| crystal | space group | case | theory | remark | result |
|---|---|---|---|---|---|
| SbP3O9 | Cc | holes | r²SCAN+SOC | The holes are so heavy that they may hop rather than move in bands, which the calculation assumes | maximum S²σ/τ at 300 K 5.7 ×10¹⁰ W/(m K² s); maximum S²σ/τ at 600 K 5.2 ×10¹⁰ W/(m K² s); maximum S²σ/τ at 900 K 4.1 ×10¹⁰ W/(m K² s) |
| Cd2Sn2Sb3As | C2 | holes | HSE06+SOC | - | peak thermoelectric power factor per relaxation time at 300 K for a thermopower magnitude of 100 μV/K or more 3.8 ×10¹⁰ W/(m K² s); peak thermoelectric power factor per relaxation time at 600 K for a thermopower magnitude of 100 μV/K or more 13 ×10¹⁰ W/(m K² s); peak thermoelectric power factor per relaxation time at 900 K for a thermopower magnitude of 100 μV/K or more 28 ×10¹⁰ W/(m K² s) |
| Ca2SrTe3 | P-3m1 | holes | HSE06+SOC | - | maximum S²σ/τ at 300 K 5.0 ×10¹⁰ W/(m K² s); maximum S²σ/τ at 600 K 13 ×10¹⁰ W/(m K² s); maximum S²σ/τ at 900 K 21 ×10¹⁰ W/(m K² s) |
| BiAgSr2 | Fm-3m | holes | HSE06+SOC | - | maximum S²σ/τ at 300 K 19 ×10¹⁰ W/(m K² s); maximum S²σ/τ at 600 K 56 ×10¹⁰ W/(m K² s); maximum S²σ/τ at 900 K 93 ×10¹⁰ W/(m K² s) |